Computed values

chlorinated monoclinic HfO2(-111), with 2.3 terminal Cl and 6.9 bridging Cl per nm², reaction Cl* + BuSH → SBu* + HCl (BuSH = butanethiol), 1.31 nm² cell
functional: r²SCAN+rVV10
remark: includes the strain of a crowded layer
partial charge of the reacting Hf atom at the transition state from Bader analysis: 2.65 e
partial charge of the reacting Cl atom at the transition state from Bader analysis: -0.66 e
partial charge of the reacting S atom at the transition state from Bader analysis: -0.36 e
partial charge of the reacting H atom at the transition state from Bader analysis: 0.26 e